First-principles data

PW91 gives Sr6CN2Se (space group P4/mmm) (remark: doubtful: the gap is so narrow that the bands may be crossed or inverted) a theoretical E_g^dir of 0.043 eV. GFN1-xTB (tight binding) gives monoclinic indium gallium aluminum phosphide InGa₂Al₃P₆ (space group Cm) (uniaxially strained by +1.6% along [001]) an E_strain of 1.184 meV atom⁻¹ and an axial stress under uniaxial loading (tensile positive) of 1.077 GPa. PBE+D3(BJ) gives β-magnesium pyrophosphate (-0.8% biaxial strain parallel to (001)) (remark: doubtful) a m_h* (harmonic average over directions) of 2.216 m_e. DFT (PBE) predicts that monoclinic GeSi₂O₆ (space group C2) (uniaxially strained by +2.4% along [100]) has an average electron effective mass of 0.55 m_e. optB88-vdW gives a 2D form of CoBr₂ (cobalt(II) bromide) (uniaxial Δa/a_0 = +2.4%, with a the shortest lattice vector) an electron work function of 6.0 eV. GFN1-xTB (tight binding) predicts that TaW3Se8 (space group Imm2) has a wavenumber of the lowest-lying optical phonon at the Brillouin zone centre (negative if imaginary) of 20.72 cm-1. DFT (PBEsol) predicts that tetragonal indium gallium antimonide In₂GaSb₃ (space group I-4m2) (remark: doubtful) has a polycrystalline shear modulus in the Voigt-Reuss-Hill approximation of 21.47 GPa, a polycrystalline Young's modulus (Hill) of 55.61 GPa, an elastic constant C11 of 75.41 GPa, an elastic constant C12 of 25.14 GPa, an elastic constant C13 of 34.79 GPa and an elastic constant C33 of 66.64 GPa. DFT (PBEsol) predicts that cubic Ba₂ZnTeO₆ (space group Fm-3m) (-1% biaxial strain parallel to (001)) has an average electron effective mass of 0.19 m_e. DFT (PBE) gives Cs2TaNbO6 (space group P4/mmm) an average electron effective mass of 0.42 m_e. DFT (PBE) gives KSrBr3 (space group P4/mbm) an elastic constant C33 of 47.51 GPa, an elastic constant C44 of 5.86 GPa and a Poisson's ratio ν_H in the Hill approximation of 0.322. DFT (r2SCAN) predicts that a 2D form of GaSbSe₃ (biaxial strain ε_∥ = +3%) has a theoretical bandgap of 0.0 eV. PBE+D3(BJ) predicts that rhombohedral ordered In₀.₅Ga₀.₅S (space group R3m) has a volumetric mass density of 4.348 g/cm3, an average nearest-neighbor distance of 2.445 Å, a unit-cell parameter a of 3.730 Å, a c of 23.65 Å and a S-site bond length averaged over the 3 nearest neighbours of 2.445 Å.